Simulation summary

Calculations on PtCo₂Fe₃ (P3̄m1, No. 164) with MACE-MPA-0 (machine-learned potential) (remark: without LO-TO splitting) yield a highest Γ-point phonon frequency of 255 cm^-1. With MACE-MPA-0 (machine-learned potential), we obtain for GeSb₂Te₄ (R3̄m, No. 166) (ε = -2.25% along [11̄00], all other strain components zero) a strain energy per atom of 2.969 meV/atom and a uniaxial stress (tension positive) of -1.420 GPa. With WC, we obtain for Al₂Cu (Fm3̄m, No. 225) (in the AuAl₂ lattice) a density of states within about 0.2 eV of the Fermi energy of 0.339 states/eV per atom and an average Fermi velocity of 10.68 10⁵ m/s. Calculations on AgCoMo₃Nb₃ (R3, No. 146) with PBE yield an E_f of 0.15 eV/atom. With r²SCAN, we obtain for AlYO₃ (R32, No. 155) an E_f of -3.38 eV/atom. When AlYO3 (perovskite, Pnma) is measured, the formation enthalpy is -1813.4 kJ/mol, or -3.7589 eV/atom (298 K). With PW91, we obtain for AuLuGe (P6₃mc, No. 186) an E_f of -0.74 eV/atom. Calculations on ordered In₀.₅Ga₀.₅Sb (P3m1, No. 156) (at 4.5 GPa) with PET-OMAD-S (machine-learned potential) yield an atomic volume of 29.0 Å³/atom. With PBEsol, we obtain for PbSb₂Te₄ (I4̄m2, No. 119) a lowest zone-center optical phonon frequency (negative if imaginary) of -67.27 cm^-1.